Calculated properties

| Compound | Symmetry | System | Theory | Remark | Result |
|---|---|---|---|---|---|
| IrRh | Pmmn | (110) surface, 6.6 Å film | DFT-PBEsol | - | γ_surf 2.59 J/m^2 |
| KTlAu2Te2 | P-3m1 | - | PET-MAD-S 1.6 (machine-learned potential) | - | second-order elastic constant C44 12.73 GPa; Hill-averaged Poisson ratio 0.302; v_L (polycrystal) 2.537 km s⁻¹; speed of sound (shear waves, polycrystal) 1.352 km s⁻¹; θ_D^el 143.4 K |
| Mg3Y3Zn2Al | P31m | neutral Zn vacancy, 27-atom cell, from the pure elements | hybrid DFT (HSE06) | doubtful: it includes the strain energy of another functional's geometry | energy of formation 1.72 eV |
| Cs2ZrSe3 | No. 63 | neutral oxygen interstitial defect, 24-atom supercell | HISS+SOC | - | calculated width of the largest electronic gap close to E_F 2.685 eV; calculated HOMO-LUMO gap 2.685 eV |
| HfZn3Ga3 | No. 166 | - | DFT-PBEsol | - | second-order elastic constant C33 155.0 GPa; second-order elastic constant C44 36.49 GPa; Hill-averaged Poisson ratio 0.259; v_L (polycrystal) 4.435 km s⁻¹; speed of sound (shear waves, polycrystal) 2.528 km s⁻¹; θ_D^el 322.7 K |
| Al4SnSiSe2 | I-4 | - | DFT-PBEsol | - | hole effective mass (harmonic mean over directions) 0.474 m₀; modulus of rigidity (Hill average) 27.37 GPa; Young's modulus (Voigt–Reuss–Hill average) 70.67 GPa; maximum zone-centre phonon frequency ω_max of the modelled cell 423.4 cm-1; ΔE_mix vs. I-42d Al2SiSe and I-42d Al2SnSe 10.18 meV per atom; Hill-averaged Poisson ratio 0.291 |
| Ti4NbGa3(1 0 1) surface | No. 140 | 11.2 Å thick film | hybrid DFT (HSE06) | - | calculated bandgap 0.00 eV |
| MgPSe3 | No. 148 | 2D form, 3 layers thick | MVS | - | hole effective mass (harmonic mean over directions) 0.581 m₀ |